First-principles data

At the r2SCAN+rVV10 level, Ba$_2$ZnBi$_5$ in I4mm shows an intraband plasma frequency of 4.50 eV, an rms Fermi velocity ⟨v_F²⟩^(1/2) of 7.80 ×10⁵ m/s, a ρ·λ of 20.5 ×10⁻¹⁶ Ω m², a minimum unscreened plasma frequency of 3.46 eV, a max. plasma freq. of 4.93 eV and a ρ$_{0λ}$ along the best axis of 17.7 ×10⁻¹⁶ Ω m². At the r²SCAN level, MgZr$_6$Bi$_2$ in P$\bar{6}$2m shows an intraband plasma frequency of 2.41 eV, an rms Fermi velocity ⟨v_F²⟩^(1/2) of 2.91 ×10⁵ m/s, a ρ·λ of 25.7 ×10⁻¹⁶ Ω m², a minimum unscreened plasma frequency of 1.81 eV, a max. plasma freq. of 3.29 eV and a ρ$_{0λ}$ along the best axis of 14.0 ×10⁻¹⁶ Ω m². At the r²SCAN level, BaLaSn$_3$ in Cmcm shows an intraband plasma frequency of 2.25 eV, an rms Fermi velocity ⟨v_F²⟩^(1/2) of 3.77 ×10⁵ m/s, a ρ·λ of 40.5 ×10⁻¹⁶ Ω m², a minimum unscreened plasma frequency of 1.48 eV, a max. plasma freq. of 3.03 eV and a ρ$_{0λ}$ along the best axis of 22.9 ×10⁻¹⁶ Ω m². According to r²SCAN, Y2Ir3AuGe4 in P-4m2 has an intraband plasma frequency of 4.25 eV, an rms Fermi velocity ⟨v_F²⟩^(1/2) of 5.25 ×10⁵ m/s, a ρ·λ of 14.7 ×10⁻¹⁶ Ω m², a minimum unscreened plasma frequency of 2.15 eV, a max. plasma freq. of 4.97 eV and a ρ$_{0λ}$ along the best axis of 10.7 ×10⁻¹⁶ Ω m². At the r²SCAN level, Ti$_4$Co$_4$Ge$_7$ in I4/mmm shows an intraband plasma frequency of 2.13 eV, an rms Fermi velocity ⟨v_F²⟩^(1/2) of 2.05 ×10⁵ m/s, a ρ·λ of 24.0 ×10⁻¹⁶ Ω m², a minimum unscreened plasma frequency of 1.73 eV, a max. plasma freq. of 2.78 eV and a ρ$_{0λ}$ along the best axis of 15.1 ×10⁻¹⁶ Ω m². According to r²SCAN, LuCu$_6$O$_8$Br in Fm$\bar{3}$m has an intraband plasma frequency of 1.28 eV, an rms Fermi velocity ⟨v_F²⟩^(1/2) of 2.52 ×10⁵ m/s, a ρ·λ of 78.1 ×10⁻¹⁶ Ω m² and a current spin polarisation P of 100 %. At the r²SCAN level, Ni$_3$Ga in I4/mmm shows an intraband plasma frequency of 5.07 eV, an rms Fermi velocity ⟨v_F²⟩^(1/2) of 2.70 ×10⁵ m/s, a ρ·λ of 8.09 ×10⁻¹⁶ Ω m², a minimum unscreened plasma frequency of 4.52 eV, a max. plasma freq. of 6.01 eV and a ρ$_{0λ}$ along the best axis of 6.59 ×10⁻¹⁶ Ω m². At the r²SCAN level, SrCoIrAs$_2$ in I$\bar{4}$m2 shows an intraband plasma frequency of 3.32 eV, an rms Fermi velocity ⟨v_F²⟩^(1/2) of 4.31 ×10⁵ m/s, a ρ·λ of 21.3 ×10⁻¹⁶ Ω m², a minimum unscreened plasma frequency of 2.64 eV, a max. plasma freq. of 3.62 eV and a ρ$_{0λ}$ along the best axis of 18.5 ×10⁻¹⁶ Ω m². According to r²SCAN, IrAgGa$_4$ in Cmmm has an intraband plasma frequency of 5.19 eV, an rms Fermi velocity ⟨v_F²⟩^(1/2) of 8.66 ×10⁵ m/s, a ρ·λ of 16.4 ×10⁻¹⁶ Ω m², a minimum unscreened plasma frequency of 4.90 eV, a max. plasma freq. of 5.38 eV and a ρ$_{0λ}$ along the best axis of 15.8 ×10⁻¹⁶ Ω m². According to r²SCAN, Tl$_2$GaCrO$_6$ in C2/m has an intraband plasma frequency of 0.41 eV, an rms Fermi velocity ⟨v_F²⟩^(1/2) of 1.87 ×10⁵ m/s, a ρ·λ of 759 ×10⁻¹⁶ Ω m², a minimum unscreened plasma frequency of 0.40 eV, a max. plasma freq. of 0.43 eV and a ρ$_{0λ}$ along the best axis of 674 ×10⁻¹⁶ Ω m². According to r²SCAN, LaNi$_5$Al$_7$ in Imm2 has an intraband plasma frequency of 2.30 eV, an rms Fermi velocity ⟨v_F²⟩^(1/2) of 3.05 ×10⁵ m/s, a ρ·λ of 32.9 ×10⁻¹⁶ Ω m², a minimum unscreened plasma frequency of 1.75 eV, a max. plasma freq. of 3.06 eV and a ρ$_{0λ}$ along the best axis of 20.8 ×10⁻¹⁶ Ω m². At the r²SCAN level, Sc$_3$ZrSn$_2$C$_2$ in P3m1 shows an intraband plasma frequency of 4.16 eV, an rms Fermi velocity ⟨v_F²⟩^(1/2) of 5.38 ×10⁵ m/s, a ρ·λ of 19.6 ×10⁻¹⁶ Ω m², a minimum unscreened plasma frequency of 1.09 eV, a max. plasma freq. of 5.04 eV and a ρ$_{0λ}$ along the best axis of 13.5 ×10⁻¹⁶ Ω m². According to r²SCAN, Ce$_7$Ni$_3$ in P6$_3$mc has an intraband plasma frequency of 1.07 eV, an rms Fermi velocity ⟨v_F²⟩^(1/2) of 0.75 ×10⁵ m/s, a ρ·λ of 35.6 ×10⁻¹⁶ Ω m², a minimum unscreened plasma frequency of 1.00 eV, a max. plasma freq. of 1.18 eV and a ρ$_{0λ}$ along the best axis of 31.0 ×10⁻¹⁶ Ω m². According to r2SCAN+rVV10, Sn$_2$SbSe$_6$ in C2/m has an intraband plasma frequency of 2.08 eV, an rms Fermi velocity ⟨v_F²⟩^(1/2) of 4.75 ×10⁵ m/s, a ρ·λ of 55.3 ×10⁻¹⁶ Ω m², a minimum unscreened plasma frequency of 1.06 eV, a max. plasma freq. of 2.73 eV and a ρ$_{0λ}$ along the best axis of 31.1 ×10⁻¹⁶ Ω m². At the r²SCAN level, Ti$_4$MnN$_2$ in Cmcm shows an intraband plasma frequency of 2.10 eV, an rms Fermi velocity ⟨v_F²⟩^(1/2) of 2.43 ×10⁵ m/s, a ρ·λ of 29.8 ×10⁻¹⁶ Ω m², a minimum unscreened plasma frequency of 0.87 eV, a max. plasma freq. of 3.05 eV and a ρ$_{0λ}$ along the best axis of 14.8 ×10⁻¹⁶ Ω m². According to r²SCAN, Mn$_3$Pd$_{12}$Si in P4/mmm has an intraband plasma frequency of 4.18 eV, an rms Fermi velocity ⟨v_F²⟩^(1/2) of 3.48 ×10⁵ m/s, a ρ·λ of 11.7 ×10⁻¹⁶ Ω m², a minimum unscreened plasma frequency of 3.94 eV, a max. plasma freq. of 4.30 eV and a ρ$_{0λ}$ along the best axis of 11.3 ×10⁻¹⁶ Ω m². At the r2SCAN+rVV10 level, Sr$_3$Pd$_4$Sb$_4$ in Pmmm shows an intraband plasma frequency of 3.21 eV, an rms Fermi velocity ⟨v_F²⟩^(1/2) of 5.88 ×10⁵ m/s, a ρ·λ of 29.4 ×10⁻¹⁶ Ω m², a minimum unscreened plasma frequency of 2.90 eV, a max. plasma freq. of 3.73 eV and a ρ$_{0λ}$ along the best axis of 22.7 ×10⁻¹⁶ Ω m². At the r²SCAN level, Sc3MnCu2 in P4/mmm shows an intraband plasma frequency of 3.44 eV, an rms Fermi velocity ⟨v_F²⟩^(1/2) of 3.69 ×10⁵ m/s, a ρ·λ of 16.6 ×10⁻¹⁶ Ω m², a minimum unscreened plasma frequency of 1.51 eV, a max. plasma freq. of 4.07 eV and a ρ$_{0λ}$ along the best axis of 12.2 ×10⁻¹⁶ Ω m². According to r²SCAN, NbCuGaAl in Pmmm has an intraband plasma frequency of 4.84 eV, an rms Fermi velocity ⟨v_F²⟩^(1/2) of 7.80 ×10⁵ m/s, a ρ·λ of 18.0 ×10⁻¹⁶ Ω m², a minimum unscreened plasma frequency of 4.79 eV, a max. plasma freq. of 4.89 eV and a ρ$_{0λ}$ along the best axis of 17.3 ×10⁻¹⁶ Ω m². At the r²SCAN level, Nb$_3$VIr$_4$ in P2/m shows an intraband plasma frequency of 6.10 eV, an rms Fermi velocity ⟨v_F²⟩^(1/2) of 5.57 ×10⁵ m/s, a ρ·λ of 8.16 ×10⁻¹⁶ Ω m², a minimum unscreened plasma frequency of 5.22 eV, a max. plasma freq. of 6.75 eV and a ρ$_{0λ}$ along the best axis of 6.26 ×10⁻¹⁶ Ω m². According to r2SCAN+rVV10, La$_4$As$_3$Te in Pmmm has an intraband plasma frequency of 3.15 eV, an rms Fermi velocity ⟨v_F²⟩^(1/2) of 6.51 ×10⁵ m/s, a ρ·λ of 33.0 ×10⁻¹⁶ Ω m², a minimum unscreened plasma frequency of 2.95 eV, a max. plasma freq. of 3.32 eV and a ρ$_{0λ}$ along the best axis of 30.5 ×10⁻¹⁶ Ω m². According to r2SCAN+rVV10, Y8Sb3Te4 in C2/m has an intraband plasma frequency of 2.78 eV, an rms Fermi velocity ⟨v_F²⟩^(1/2) of 4.51 ×10⁵ m/s, a ρ·λ of 31.4 ×10⁻¹⁶ Ω m², a minimum unscreened plasma frequency of 2.52 eV, a max. plasma freq. of 3.04 eV and a ρ$_{0λ}$ along the best axis of 26.7 ×10⁻¹⁶ Ω m². At the r²SCAN level, AuZn$_8$Ga$_2$ in C2/m shows an intraband plasma frequency of 6.15 eV, an rms Fermi velocity ⟨v_F²⟩^(1/2) of 9.90 ×10⁵ m/s, a ρ·λ of 13.7 ×10⁻¹⁶ Ω m², a minimum unscreened plasma frequency of 4.73 eV, a max. plasma freq. of 7.59 eV and a ρ$_{0λ}$ along the best axis of 9.48 ×10⁻¹⁶ Ω m². At the r²SCAN level, Sr$_2$TiPt$_4$Ge$_3$ in P$\bar{4}$m2 shows an intraband plasma frequency of 2.90 eV, an rms Fermi velocity ⟨v_F²⟩^(1/2) of 3.95 ×10⁵ m/s, a ρ·λ of 25.2 ×10⁻¹⁶ Ω m², a minimum unscreened plasma frequency of 1.40 eV, a max. plasma freq. of 3.42 eV and a ρ$_{0λ}$ along the best axis of 18.9 ×10⁻¹⁶ Ω m².